Computed values

Compound; Symmetry; System; Theory; Lowest optical phonon frequency at Γ (imaginary shown as negative) [cm^-1]
S; P3221; +1.5% uniaxial strain along [0001]; PET-OMat-S+D3(BJ) (machine-learned potential); 37.89
BeHgCdTe3; Imm2; -; revPBE0; 28.10
CuAg2In; I4/mmm; -; PET-MAD-S 1.6 (machine-learned potential); 81.05
MgNb2Ti; P4/mmm; on the lattice of MgZr2Ti; MACE-MPA-0 (machine-learned potential); 83.89
CdSe; R3m; -2% uniaxial strain along [1-100]; DFT (r2SCAN); 23.56
SbN9; R-3; at 6 GPa; r²SCAN+D3(BJ); 80.54
MgNi2Ga; P4/mmm; on the lattice of MgPt2Ga; DFT (r2SCAN); 58.05
Ta2Ge3; I4/mmm; -; hybrid DFT (HSE06); 79.30